We ran DFT (PBEsol) on neutral antisite In on the Zr sublattice (In_Zr) in Zr4Au3In in P4/mmm (32-atom supercell) and found that its density of states within about 0.4 eV of the Fermi level is 0.883 states/eV per atom.